Calculated properties

NiAlAm3S7 (P63) | r2SCAN shifted to the HSE06 gap | RI at 589 nm (polarization ⊥ c) 1.61 | index of refraction along c at a wavelength of 589 nm 1.84